Calculated properties

L12 Cu3Ag (space group Pm-3m) by OFR2 → D(E) averaged from about 0.2 eV below to about 0.2 eV above E_F 0.335 states/eV per atom, Fermi velocity averaged over the Fermi surface 8.861 10⁵ m/s
Ta1 W7 (space group P4/mmm), -1% biaxial strain parallel to (100) by r²SCAN → D(E) averaged from about 0.2 eV below to about 0.2 eV above E_F 0.323 states/eV per atom, E(ε) − E(0) 5.651 meV atom⁻¹, average in-plane stress (σ_xx + σ_yy)/2 (tensile > 0) -5.637 GPa